Simulation summary

Q: What does SCAN give for wurtzite MgO [P6₃mc] (at 1.5 GPa)?
A: The theoretical lowest direct bandgap is 4.136 eV.
Measurements on MgO (Fm-3m) at ambient pressure find a band gap of 7.8 eV (direct).